{"formula": "non-crystalline In–Ga–Zn oxide with [In]:[Ga]:[Zn] = 1:1:2", "case": "O atom (bonded to 2 Ga and 1 Zn; 3.57 Å from the defect) at interstitial H (charge +1; as a hydroxyl; nearest metals Zn at 2.3 Å, Zn at 2.5 Å, Ga at 2.5 Å, In at 2.9 Å and Ga at 3.0 Å)", "xc": "HSE06 on r2SCAN geometries", "remark": "such values missed their lab check; a learned potential made the glass", "oxygen-17 quadrupolar coupling C_Q [MHz]": 5.04}
{"formula": "InGaZnO4 (amorphous, quench rate = 3 K/ps)", "case": "O atom (bonded to 1 In and 2 Ga; 2.84 Å from the defect) at an O vacancy (charge +2; the missing O was bonded to 2 In, 1 Ga and 1 Zn; nearest metals In at 2.0 Å, Zn at 2.1 Å, Ga at 2.3 Å, In at 2.8 Å and In at 2.8 Å)", "xc": "LAK on r2SCAN geometries", "remark": "such values missed their lab check; a learned potential made the glass; includes a lasting rearrangement of the glass", "oxygen-17 quadrupolar coupling C_Q [MHz]": 5.52}
{"formula": "non-crystalline In–Ga–Zn oxide with [In]:[Ga]:[Zn] = 2:3:1", "case": "O atom (bonded to 3 Ga and 1 Zn; 3.47 Å from the defect) at an O vacancy (charge +2; the missing O was bonded to 1 In and 2 Ga; nearest metals In at 2.1 Å, Ga at 2.3 Å, Ga at 2.5 Å, Ga at 2.6 Å and Ga at 3.5 Å)", "xc": "r2SCAN meta-GGA", "remark": "such values missed their lab check; a learned potential made the glass; the sign means little, as η is near 1", "oxygen-17 quadrupolar coupling C_Q [MHz]": 2.22, "EFG asymmetry parameter η": 0.99}
{"formula": "amorphous indium-zinc oxide (5:1 In:Zn)", "case": "O atom (neighbours Zn at 2.06 Å (which has 5 O), In at 2.15 Å (5 O), In at 2.24 Å (6 O), In at 2.40 Å (5 O); 3.84 Å from the defect) at an O vacancy (charge 0; the missing O was bonded to 4 In; nearest metals In at 1.8 Å, In at 2.0 Å, In at 2.8 Å, In at 2.8 Å and In at 3.7 Å)", "xc": "r2SCAN meta-GGA", "remark": "such values missed their lab check; a learned potential made the glass; the structure isn't a minimum in HSE06; it may ionize in a larger cell; includes a lasting rearrangement of the glass", "oxygen-17 quadrupolar coupling C_Q [MHz]": -0.65, "EFG asymmetry parameter η": 0.89}
{"formula": "non-crystalline In–Ga–Zn oxide with [In]:[Ga]:[Zn] = 1:3:2", "case": "O atom (bonded to 2 Ga and 1 Zn; 3.17 Å from the defect) at interstitial H (charge -1; as H on metal; nearest metals In at 1.8 Å, Zn at 2.2 Å, Zn at 2.9 Å, Zn at 2.9 Å and Ga at 3.1 Å)", "xc": "LAK on r2SCAN geometries", "remark": "such values missed their lab check; a learned potential made the glass; usually not the lowest form at this charge; includes a lasting rearrangement of the glass", "oxygen-17 quadrupolar coupling C_Q [MHz]": 4.18}
{"formula": "amorphous indium-gallium oxide (1:1 In:Ga)", "case": "O atom (bonded to 1 In and 2 Ga; 2.67 Å from the defect) at an O vacancy holding one H (charge -1; as H on metal; the missing O was bonded to 1 In and 2 Ga; nearest metals Ga at 1.9 Å, Ga at 2.1 Å, In at 2.2 Å, In at 3.5 Å and Ga at 3.7 Å)", "xc": "HSE06 on r2SCAN geometries", "remark": "such values missed their lab check; a learned potential made the glass; metals trap two of the electrons, and in HSE06 such forms are almost never as stable as charge +1", "oxygen-17 quadrupolar coupling C_Q [MHz]": 4.68}
{"formula": "non-crystalline In–Ga–Zn oxide with [In]:[Ga]:[Zn] = 2:1:3", "case": "O atom (neighbours Ga at 1.90 Å (which has 5 O), Zn at 2.09 Å (5 O), In at 2.10 Å (5 O), Zn at 2.12 Å (4 O); 3.79 Å from the defect) at interstitial H (charge -1; as H on metal; nearest metals Zn at 1.6 Å, Zn at 1.9 Å, Zn at 2.8 Å, Zn at 3.0 Å and In at 3.1 Å)", "xc": "LAK on r2SCAN geometries", "remark": "such values missed their lab check; a learned potential made the glass; the structure isn't a minimum in HSE06; usually not the lowest form at this charge", "oxygen-17 quadrupolar coupling C_Q [MHz]": 2.21, "EFG asymmetry parameter η": 0.27}
{"formula": "non-crystalline In–Ga–Zn oxide with [In]:[Ga]:[Zn] = 3:2:1", "case": "O atom (bonded to 3 In; 3.19 Å from the defect) at an O vacancy (charge 0; the missing O was bonded to 2 In, 1 Ga and 1 Zn; nearest metals Zn at 1.7 Å, Ga at 1.7 Å, In at 2.6 Å, In at 3.0 Å and In at 3.7 Å)", "xc": "HSE06 on r2SCAN geometries", "remark": "such values missed their lab check; a learned potential made the glass", "oxygen-17 quadrupolar coupling C_Q [MHz]": 5.58}
{"formula": "amorphous In-Ga oxide (In:Ga = 1:5)", "case": "O atom (bonded to 1 In and 2 Ga; 2.04 Å from the defect) at interstitial H (charge +1; as a hydroxyl; nearest metals In at 2.4 Å, Ga at 2.5 Å, In at 2.6 Å, Ga at 3.0 Å and Ga at 3.4 Å)", "xc": "HSE06 on r2SCAN geometries", "remark": "such values missed their lab check; a learned potential made the glass", "oxygen-17 quadrupolar coupling C_Q [MHz]": -4.43}
{"formula": "amorphous indium-gallium oxide (3:1 In:Ga)", "case": "O atom (bonded to 4 In at 2.06 to 2.20 Å), no defects, quench #1", "xc": "LAK on r2SCAN geometries", "remark": "such values missed their lab check; a learned potential made the glass; the sign means little, as η is near 1", "oxygen-17 quadrupolar coupling C_Q [MHz]": -1.26}
{"formula": "non-crystalline In–Ga–Zn oxide with [In]:[Ga]:[Zn] = 2:2:1", "case": "O atom (bonded to 2 In and 1 Ga at 1.88 to 2.19 Å), no defects, quench #6", "xc": "r2SCAN meta-GGA", "remark": "such values missed their lab check; a learned potential made the glass", "oxygen-17 quadrupolar coupling C_Q [MHz]": 4.74, "EFG asymmetry parameter η": 0.60}
{"formula": "non-crystalline In–Ga–Zn oxide with [In]:[Ga]:[Zn] = 1:2:1", "case": "O atom (bonded to 3 Ga and 1 Zn; to 2 Ga and 1 Zn without the defect; 3.27 Å from the defect) at an O vacancy holding one H (charge -1; as H on metal; the missing O was bonded to 3 Ga; nearest metals In at 1.6 Å, Zn at 1.7 Å, In at 2.6 Å, Ga at 2.7 Å and Zn at 3.9 Å)", "xc": "r2SCAN meta-GGA", "remark": "such values missed their lab check; a learned potential made the glass; metals trap two of the electrons, and in HSE06 such forms are almost never as stable as charge +1", "oxygen-17 quadrupolar coupling C_Q [MHz]": 2.59, "EFG asymmetry parameter η": 0.67}
{"formula": "non-crystalline In–Ga–Zn oxide with [In]:[Ga]:[Zn] = 3:1:1", "case": "O atom (bonded to 3 In and 1 Ga; 3.31 Å from the defect) at interstitial H (charge -1; as a hydroxyl; nearest metals In at 2.7 Å, In at 2.7 Å, In at 2.9 Å, In at 3.0 Å and Ga at 3.0 Å)", "xc": "HSE06 on r2SCAN geometries", "remark": "such values missed their lab check; a learned potential made the glass; metals trap two of the electrons, and in HSE06 such forms are almost never as stable as charge +1", "oxygen-17 quadrupolar coupling C_Q [MHz]": -1.51}
{"formula": "non-crystalline In–Ga–Zn oxide with [In]:[Ga]:[Zn] = 3:1:2", "case": "O atom (bonded to 1 In, 1 Ga and 1 Zn; to 2 In, 1 Ga and 1 Zn without the defect; 2.42 Å from the defect) at an O vacancy (charge 0; the missing O was bonded to 2 In and 1 Ga; nearest metals In at 1.5 Å, In at 1.6 Å, Ga at 2.9 Å, Ga at 3.1 Å and In at 3.4 Å)", "xc": "LAK on r2SCAN geometries", "remark": "such values missed their lab check; a learned potential made the glass; it may ionize in a larger cell; includes a lasting rearrangement of the glass", "oxygen-17 quadrupolar coupling C_Q [MHz]": 4.55}
{"formula": "amorphous gallium-zinc oxide (2:1 Ga:Zn)", "case": "O atom (neighbours Ga at 1.86 Å (which has 4 O), Ga at 1.90 Å (5 O), Ga at 2.04 Å (5 O); 3.81 Å from the defect) at an O vacancy (charge 0; the missing O was bonded to 3 Ga; nearest metals Ga at 1.4 Å, Ga at 1.6 Å, Ga at 2.3 Å, Zn at 3.2 Å and Ga at 3.3 Å)", "xc": "r2SCAN meta-GGA", "remark": "such values missed their lab check; a learned potential made the glass", "oxygen-17 quadrupolar coupling C_Q [MHz]": 4.69, "EFG asymmetry parameter η": 0.41}
{"formula": "non-crystalline In–Ga–Zn oxide with [In]:[Ga]:[Zn] = 5:1:6", "case": "O atom (bonded to 1 In and 3 Zn; 3.20 Å from the defect) at an O vacancy (charge +2; the missing O was bonded to 1 In, 1 Ga and 1 Zn; nearest metals Zn at 2.4 Å, Ga at 2.7 Å, In at 2.8 Å, Zn at 3.2 Å and Zn at 3.3 Å)", "xc": "r2SCAN meta-GGA", "remark": "such values missed their lab check; a learned potential made the glass; the sign means little, as η is near 1", "oxygen-17 quadrupolar coupling C_Q [MHz]": 1.93, "EFG asymmetry parameter η": 0.95}
{"formula": "non-crystalline In–Ga–Zn oxide with [In]:[Ga]:[Zn] = 2:1:1", "case": "O atom (bonded to 1 In and 3 Zn; 2.99 Å from the defect) at an O vacancy holding one H (charge -1; as H on metal; the missing O was bonded to 1 In, 1 Ga and 1 Zn; nearest metals Zn at 1.9 Å, In at 2.2 Å, Ga at 2.4 Å, Ga at 3.0 Å and Ga at 3.4 Å)", "xc": "r2SCAN meta-GGA", "remark": "such values missed their lab check; a learned potential made the glass; metals trap two of the electrons, and in HSE06 such forms are almost never as stable as charge +1; includes a lasting rearrangement of the glass", "oxygen-17 quadrupolar coupling C_Q [MHz]": -2.50, "EFG asymmetry parameter η": 0.57}
{"formula": "amorphous indium-zinc oxide (1:1 In:Zn)", "case": "O atom (bonded to 2 In and 2 Zn; 2.94 Å from the defect) at interstitial H (charge -1; as a hydroxyl; nearest metals Zn at 2.7 Å, In at 2.7 Å, In at 2.8 Å, Zn at 2.8 Å and In at 3.0 Å)", "xc": "r2SCAN meta-GGA", "remark": "such values missed their lab check; a learned potential made the glass; it may ionize in a larger cell; metals trap two of the electrons, and in HSE06 such forms are almost never as stable as charge +1; includes a lasting rearrangement of the glass", "oxygen-17 quadrupolar coupling C_Q [MHz]": -3.11, "EFG asymmetry parameter η": 0.73}
{"formula": "non-crystalline In–Ga–Zn oxide with [In]:[Ga]:[Zn] = 1:3:6", "case": "O atom (bonded to 1 Ga and 2 Zn; 3.47 Å from the defect) at interstitial H (charge -1; as H on metal; nearest metals Ga at 1.6 Å, In at 2.4 Å, Zn at 2.9 Å, Ga at 2.9 Å and Ga at 3.0 Å)", "xc": "LAK on r2SCAN geometries", "remark": "such values missed their lab check; a learned potential made the glass; usually not the lowest form at this charge", "oxygen-17 quadrupolar coupling C_Q [MHz]": 4.46}